DFT (r2SCAN) gives NbVO4 (Pbcn, no. 60) a volume of 10.7 Å³/atom.

DFT (r2SCAN) gives the (11-20) surface of 8H-carborundum a surface energy of 3.12 J/m2. Experimentally, SiC (phase not stated) has a mean surface energy of 2.8 J/m² (ceramic).

r²SCAN+DMFT at 600 K with a fixed double counting, paramagnetic predicts that ZrTi3N (Pm-3m, no. 221) (double counting: fixed, bands: r2scan, kelvin: 600) has a paramagnet's gap by DMFT of 0.0 eV, a mass enhancement by DMFT of 1.12, an electronic heat capacity coefficient γ by DMFT, per formula unit of 10.8 mJ/(mol K²), a lasting local moment by DMFT of 0.14 μB and an instantaneous local moment by DMFT of 1.56 μB.

DFT (r2SCAN) gives Ba5B4TeO14 (P4/mnc, no. 128) a volume of 14.3 Å³/atom.

r²SCAN+DMFT at 600 K with a fixed double counting, paramagnetic gives Mn6CoRu (Cmmm, no. 65) a paramagnet's gap by DMFT of 0.0 eV, a largest instantaneous local moment along one axis by DMFT of 3.30 μB and a paramagnet's largest lasting local moment along one axis by DMFT of 2.95 μB.

DFT (r2SCAN) predicts that Y2Zr8O19 (P-4m2, no. 115) has a formation energy of -3.69 eV/atom.

DFT (r2SCAN) gives Li2BiSe3 (P-1) a formation energy of -0.85 eV/atom.

hybrid DFT (HSE06) predicts that GeSi7 (P-43m, no. 215) has a formation energy of 0.01 eV/atom.